First-principles data

Calculations on RhNiSi$_4$ (space group P4/mmm) with SG4 yield a mixing energy relative to NiSi$_2$ and RhSi$_2$ in the Fm$\bar{3}$m structure of -26.46 meV/atom.